* Hg2S2Zr (space group P-3m1): HSE06 hybrid DFT computed bandgap energy 0.35 eV
* InCrTe2 (space group R-3m): HSE06 hybrid DFT computed bandgap energy 0.00 eV
* Li4FeRuO6 (space group C2): HSE06 hybrid DFT computed bandgap energy 2.52 eV
* AmNp2O6 (space group P-3m1): r2SCAN meta-GGA computed bandgap energy 0.00 eV
* Cl2CoO8 (space group R-3): HSE06 hybrid DFT computed bandgap energy 4.91 eV
* AgF2Tl (space group Amm2): HSE06 hybrid DFT computed bandgap energy 2.21 eV
* CoSe3V (space group Ama2): HSE06 hybrid DFT computed bandgap energy 0.96 eV
* C2H8I3N (space group Pccn): r²SCAN+rVV10 computed bandgap energy 2.23 eV
* O3Pb2Rb2 (space group I213): HSE06 hybrid DFT computed bandgap energy 2.55 eV
* Cs4HITe (space group I4mm): r²SCAN+rVV10 computed bandgap energy 2.48 eV
* hexagonal H3LaO3: HSE06 hybrid DFT computed bandgap energy 5.41 eV
* H2MgO8S2 (space group P21/c): HSE06 hybrid DFT computed bandgap energy 7.96 eV
* Ge2IrRuY (space group I-4m2): r2SCAN meta-GGA computed bandgap energy 0.00 eV
* Ce3P6Pu2Th (space group C2/m): HSE06 hybrid DFT computed bandgap energy 0.00 eV
* F6KLiPb (space group P-31c): HSE06 hybrid DFT computed bandgap energy 5.72 eV
* Ra2YUO6 (space group I4/m): HSE06 hybrid DFT computed bandgap energy 4.05 eV
* CsSb2 (space group C2/m): HSE06 hybrid DFT computed bandgap energy 1.13 eV
* HfNa2O6Te (space group R-3): HSE06 hybrid DFT computed bandgap energy 4.86 eV
* Co3Ta2Zn2 (space group R-3m): r2SCAN meta-GGA computed bandgap energy 0.00 eV
* C15H18O2S (space group P21): HSE06 hybrid DFT computed bandgap energy 4.25 eV
* Cu3F3O4P (space group R3): r2SCAN meta-GGA computed bandgap energy 1.67 eV
* C14H28CoNa2O20 (space group P-1): HSE06 hybrid DFT computed bandgap energy 3.67 eV
* C2H5Cu2N5O5S (space group P21/c): HSE06 hybrid DFT computed bandgap energy 3.26 eV
* Cu2GaTe3 (space group Cc): HSE06 hybrid DFT computed bandgap energy 0.00 eV